At the DFT (r2SCAN) level, the (100) surface of TiIrAl2 (I-4m2) (7.8 Å film) shows a mean distance to the nearest neighbour of 2.565 Å, a distance between the film's outermost nuclei of 6.021 Å and a shortest distance between two atoms of 2.500 Å.
At the hybrid DFT (HSE06) level, the (100) face of orthorhombic LuScO3 (lutetium scandium oxide) (Pnma) (t_film = 8.4 Å) shows a mean distance to the nearest neighbour of 2.053 Å, a distance between the film's outermost nuclei of 7.229 Å and a shortest distance between two atoms of 1.969 Å.